First-principles data

At the ωB97M-V without VV10//ωB97X-D3(BJ) level, gaseous In(SiCl3)Cl2 (name: dichloro(trichlorosilyl)indium) shows a total dipole moment of 2.15 D.
At the HSE06-D3(BJ)//r2SCAN+rVV10 level, the reaction GeH4(g) → GeH3* + H* (dissociative adsorption) at neighbouring atoms of two dimers in one row (bare Ge and bare Ge) on clean Ge(001)-(2×1) (A = 2.56 nm² per surface cell) (remark: r2SCAN+rVV10 missed its lab check on barriers) shows an activation energy from the adsorbed state of 0.73 eV, a ΔE_TS with reactants at infinite separation as reference of 0.24 eV, a reverse barrier of 1.73 eV and an overall energy barrier (largest rise from any state to a later one) of 0.73 eV.
At the r2SCAN ΔSCF level, a B_Ga-V_Ga pair in ZB GaAs (charge -3, atom: Ga with 4 As at 2.42 to 2.49 Å, 3.9 Å from the defect) (remark: such values missed their lab check, which had only other elements; one k-point can split like atoms by about 0.3 eV) shows a Ga 2p binding energy shift with respect to the pristine bulk of -0.83 eV, an initial-state component of the gallium 2p XPS chemical shift, referenced to the defect-free host of -0.82 eV and a screening contribution to the Ga 2p binding-energy shift with respect to the pristine crystal of -0.01 eV.
According to r2SCAN with HSE06 band edges, Al_Ti in cubic SrTiO3 (Pm-3m, no. 221) (using elemental reference phases for the atomic chemical potentials) (remark: not checked against measurements) has a defect formation energy at mid-gap of 1.91 eV and a defect charge state q (E_F at midgap) of -1 e.
According to harmonic transition-state theory on rev-vdW-DF2, AlI2* dissociation to AlI* + I* on the NiAl(110) surface exposing both Al and Ni (remark: this method missed its lab check on barriers) has a log10 k_fwd (s⁻¹) at 200 °C of 11.2, a log10 k_fwd (s⁻¹) at 300 °C of 11.4, a log10 k_fwd (s⁻¹) at 400 °C of 11.5 and a log10 of the reverse rate coefficient in s⁻¹ per surface site at 300 °C, for unit coverages of the reacting species of 10.5.
According to harmonic transition-state theory on rev-vdW-DF2, dissociation of adsorbed SiH3I into adsorbed SiH3 and an adsorbed I atom on Si-terminated MnP-type RhSi(011) (axes b < a < c) (remark: this method missed its lab check on barriers; no saddle was found on the path) has a log10 of the reverse rate coefficient in s⁻¹ per surface site at 300 °C, for unit coverages of the reacting species of 1.7 and a log10 of the reactive sticking coefficient at 300 °C of 0.0.
According to r²SCAN, wurtzite AlN co-doped with Mg (4.17% of cation sites) and Zr (4.17% of cation sites) (no applied stress, one SQS realization with cell contents Al44Mg2Zr2N48) (remark: not checked against measurements) has a cell length a of 3.141 angstrom and a lattice constant c of 5.000 angstrom.
At the CCSD(T)//ωB97X-D3(BJ) level, gaseous RuO3F2 (name: difluorotrioxoruthenium) (remark: not checked against measurements) shows an IP_vert of 13.33 eV, an EA (adiabatic) of 4.76 eV and a vertical detachment energy (VDE) of the anion of 5.00 eV.
At the binary-encounter-Bethe (BEB) theory on Hartree-Fock orbitals with an ωB97M-V threshold level, gaseous Rh(NMe2)2 (name: bis(dimethylamido)rhodium) (remark: not checked against measurements; its ionization threshold is unsure; Hartree-Fock's electronic state may differ from DFT's) shows a ⟨σ_ion v⟩ for Maxwellian electrons at kT_e = 2 eV of 8.2e-16 m³/s, a ⟨σ_ion v⟩ for Maxwellian electrons at kT_e = 3 eV of 5.1e-15 m³/s, a ⟨σ_ion v⟩ for Maxwellian electrons at kT_e = 5 eV of 2.9e-14 m³/s and a ⟨σ_ion v⟩ for Maxwellian electrons at kT_e = 10 eV of 1.4e-13 m³/s.
According to detailed balance with unit sticking on rev-vdW-DF2, HN(CH3)2 adsorbed on Ni-terminated δ-Ni2Si(100) (axes b < a < c) (remark: this method missed its lab check on binding energies) has a log₁₀ of the desorption rate coefficient in s⁻¹ at 200 °C of 1.6, a log₁₀ of the desorption rate coefficient in s⁻¹ at 300 °C of 4.2 and a log₁₀ of the desorption rate coefficient in s⁻¹ at 400 °C of 5.9.
According to ωB97X-D3(BJ), gaseous Ni(O)H (name: hydridooxonickel) (remark: a ground state's spin is unsure) has an interatomic distance d(Ni-O) of 1.703 angstrom, an interatomic distance d(Ni-H) of 1.543 angstrom and a H–Ni–O interatomic angle of 155 deg.
According to HSE, polar orthorhombic (Pca21) ZrO2 with Se on 6.25% of the anion sites (variable-cell relaxation to zero stress, Zr32O60Se4 supercell) (remark: not checked against measurements) has a B_H of 174 GPa and a polycrystalline shear modulus in the Hill approximation of 81 GPa.
According to r2SCAN+rVV10, one W atom on free-standing monolayer GaSe with one Se vacancy in the upper face (at the transition state for passing through) has a z coordinate relative to the sheet's mid-plane of -3.72 angstrom, a Bader charge of W of 0.81 e, a m_Hirshfeld(W) of 3.46 Bohr magnetons, a total magnetisation of 4 Bohr magnetons, a shortest W-Se distance of 2.40 angstrom and an energy cost of deforming the sheet of 2.88 eV.
According to HSE, Fe_i in c-Si (in the lowest-energy configuration along its migration path) (remark: the same calculation in r2SCAN missed its lab check) has a principal value of the isotropic elastic dipole tensor, P, for q = 0 (positive = expansive) of 0.7 eV.
At the HSE level, C_i in ordered Ga0.125Al0.875N (Cm, no. 8) (chemically ordered alloy, elemental reservoirs (Δμ_i = 0 for all species)) (remark: a lower state may be missing; not checked against measurements) shows a defect formation energy at mid-gap of 6.47 eV, a defect charge state q (E_F at midgap) of 1 e, a defect formation energy at the valence band maximum (q = +4) of 0.18 eV, a defect formation energy at the valence band maximum (q = +2) of 1.86 eV, a defect formation energy at the valence band maximum (q = +1) of 3.85 eV and a defect formation energy at the valence band maximum (q = 0) of 6.68 eV.
At the transition-state theory on rev-vdW-DF2//r2SCAN+rVV10 level, the reaction Ru(EtCp)(NC4H4) → Ru(EtCp)* + NC4H4* (Ru(EtCp)(NC4H4) = (ethylcyclopentadienyl)(pyrrolyl)ruthenium) at a full inhibitor layer of bis(dimethylamino)dimethylsilane (bound by SiMe2(NMe2)2 → SiC6H17N2* + ½ H2; 1.9 per nm²), less one molecule per cell, on clean ruthenium (0001) surface (surface cell area 1.57 nm², p = 10 Pa) (remark: not checked against measurements; an unconfirmed saddle; with estimated vibrations) shows a log10 of the net rate per site in s⁻¹ at 150 °C, for this reaction in the absence of competing ones of -2.9, a log10 of the net rate per site in s⁻¹ at 250 °C, for this reaction in the absence of competing ones of -0.9 and a log10 of the net rate per site in s⁻¹ at 350 °C, for this reaction in the absence of competing ones of -0.9.
At the PBE0-D3(BJ)/SMD//B3LYP-D4 level, the aqueous cleavage of the Ge-O bond of Ge(OH)3-OH by H2O2 (keeping its O-O bond) (3 added explicit waters, c(etchant) = 1 mol/L, along the associative path) (remark: this method missed its lab check) shows a complexation free energy at 25 °C (reactant complex minus separated reactants) of 14.0 kJ mol⁻¹, a ΔG‡(TS1) relative to separated reactants (Ge–O formation + 2 H transfers, 25 °C) of 62.6 kJ mol⁻¹, a Gibbs energy change from the separated reactants to the first intermediate (adduct) at 25 °C of 50.3 kJ mol⁻¹, a ΔG of the second intermediate vs. separated reactants (adduct, 25 °C) of 40.6 kJ mol⁻¹, a relative Gibbs energy of TS3 (Ge-O scission, 25 °C, separated reactants = 0) of 47.8 kJ mol⁻¹ and a product-complex free energy at 25 °C, referenced to the free reactants of 28.4 kJ mol⁻¹.
At the B2GP-PLYP-D3(BJ)//ωB97X-D3(BJ) level, the gas-phase dissociative ionization e⁻ + RhCp(CO)(py) → Rh(CO)(py)⁺ + Cp + 2 e⁻ (py: pyridine) (remark: not checked against measurements; a ground state's spin is unsure) shows a 0 K thermochemical threshold energy of 9.98 eV.
At the LC-ωPBE-D3(BJ)/SMD//B3LYP-D4 level, Si-N bond breaking by H2O (H3PO4-assisted, aqueous, Si3N4 cluster model Si(NH2)(OH)2-N(SiH3)2) (3 added explicit waters, c(etchant) = 1 mol/L, along the associative path) (remark: this method missed its lab check; in ωB97M-V/SMD it lies below a neighboring minimum, so is no barrier from that side) shows a Gibbs energy ΔG of transition state 2 (transfer of hydrogen) relative to the infinitely separated reactants at 25 °C of -0.1 kJ mol⁻¹.
According to HSE06 on r2SCAN geometries, a Zn atom (bonded to 4 O; 3.80 Å from the defect) at an O vacancy holding two H (charge 0; as two H on metals; the missing O was bonded to 2 Ga and 1 Zn; nearest metals Zn at 1.9 Å, Ga at 1.9 Å, Ga at 2.1 Å, Ga at 3.0 Å and Ga at 3.1 Å) in amorphous In-Ga-Zn oxide (In:Ga:Zn = 1:1:4) (remark: such values missed their lab check; a learned potential made the glass; includes a lasting rearrangement of the glass) has an electric quadrupole interaction constant C_Q(⁶⁷Zn) of 15.7 MHz.
According to RPBE//rev-vdW-DF2, the reaction CH2CCCH* → CH2CC* + CH* on Rh(211) (remark: not checked against measurements) has a ΔE_r (each adsorbed species calculated separately) of -0.62 eV.
At the RPBE//rev-vdW-DF2 level, the reaction Ti(CH3CH(CH3)O)3(NH2)* + H* → Ti(CH3CH(CH3)O)2(NH2)* + CH3CH(CH3)OH* on N/Ti-terminated TiN(100) (remark: this method puts whole depositions too far uphill) shows a ΔE_r (each adsorbed species calculated separately) of 0.92 eV.
According to r²SCAN, an O atom (bonded to 3 In; 3.78 Å from the defect) at an O vacancy (charge +2; the missing O was bonded to 2 In and 1 Ga; nearest metals In at 2.6 Å, In at 2.6 Å, Zn at 2.8 Å, In at 2.9 Å and Ga at 3.1 Å) in a-InGaZnO4 obtained at a quenching rate of 270 K ps⁻¹ (remark: such values missed their lab check; a learned potential made the glass) has a ¹⁷O quadrupolar coupling constant C_Q of 4.49 MHz and a quadrupolar asymmetry parameter η_Q of 0.44.
According to HSE, a Si dangling bond (backed by three Si, a model of the Pb1 centre) near the interface of SiO2 on Si(001) under 1.5% biaxial compression (1.0 Å from interface 1 on the Si side) (remark: one site in one model; this method failed its lab check) has an unrelaxed charge transition level (0 → -1, initial-state geometry) with respect to the valence band top of Si of 1.24 eV, a lattice relaxation energy following the vertical 0 → -1 transition of 0.29 eV, an unrelaxed charge transition level (-1 → 0, initial-state geometry) with respect to the valence band top of Si of 0.50 eV, a lattice relaxation energy following the vertical -1 → 0 transition of 0.45 eV and a ΔQ (0/-1) of 3.2 amu^½ Å.
According to rev-vdW-DF2, O* + HF* → F* + OH* on Co(0001) has a d_TS(F-H), breaking bond of 1.21 angstrom, a H–O distance in the transition state, forming bond of 1.18 angstrom, a transition-state imaginary-mode wavenumber with immobile slab atoms, sign dropped of 612 cm^-1, a net Bader charge of the adsorbate at the transition state of -1.15 e and a zero-point energy correction to the forward activation energy of -0.05 eV.
At the rev-vdW-DF2 level, Ir(211) with adsorbed CCHCH2CCCH2CHC shows a minimum adsorbate–surface C–Ir distance of 1.94 angstrom and a max. C-C bond length (adsorbate) of 1.53 angstrom.
At the r²SCAN level, an O atom (neighbours Ga at 1.84 Å (which has 4 O), Ga at 1.90 Å (4 O), Ga at 2.01 Å (5 O); 3.74 Å from the defect) at interstitial H (charge -1; as H on metal; nearest metals Ga at 1.5 Å, Ga at 1.9 Å, Ga at 2.9 Å, Ga at 3.2 Å and Ga at 3.3 Å) in amorphous Ga2O3 (remark: such values missed their lab check; a learned potential made the glass; usually not the lowest form at this charge) shows a ¹⁷O quadrupolar coupling constant C_Q of 4.42 MHz and a quadrupolar asymmetry parameter η_Q of 0.59.
At the CCSD(T)//ωB97X-D3(BJ) level, the reaction PtOF2(g) → PtF2(g) + O(g) (remark: not checked against measurements) shows a bond dissociation energy at 0 K of 2.42 eV.
At the ωB97M-V//ωB97X-D3(BJ) level, dissociative electron attachment to gas-phase SeO2F yielding O⁻ and SeOF (remark: not checked against measurements) shows a 0 K thermochemical threshold energy of 0.89 eV.
According to DLPNO-CCSD(T)/CBS//B3LYP-D4 plus ωB97M-V/SMD solvation, F⁻-mediated splitting of Si(OSiH3)F2-OSiH3 (SiO2 model cluster) at its Si–O bond under aqueous conditions (3 added explicit waters, c(etchant) = 1 mol/L, along the associative path) (remark: this method missed its lab check) has a maximum Gibbs energy rise from the reactants or any minimum to a later transition state at 25 °C of 74.4 kJ mol⁻¹ and a common logarithm of the transition-state theory (TST) rate per bond per second in 1 molar etchant at 25 °C of -0.2.
According to ωB97X-D3(BJ), gaseous PH2(NHMe)⁺ (doublet, cation of: (methylamino)phosphine) has a net Hirshfeld charge on the P atom of 0.46 e, a Hirshfeld atomic charge of each terminal H bound to the P centre of 0.08 e, a Hirshfeld charge on the methylamido ligand of 0.37 e, a Hirshfeld spin density on P of 0.47, a Hirshfeld N_α − N_β for each terminal H on the central P of 0.05 and a Hirshfeld spin population on the methylamido ligand of 0.42.
According to GGA-PBEsol, a random distribution of titanium vacancies in TiSi (Pnma, no. 62) (6% of Ti sites, equivalent to 3.1 per 100 total lattice sites) has a root-mean-square displacement of atoms from their ideal lattice positions of 0.06 angstrom and a largest principal strain against the perfect crystal at equal volume (in any cell, uncertain by up to 2 points) of 0.5 %.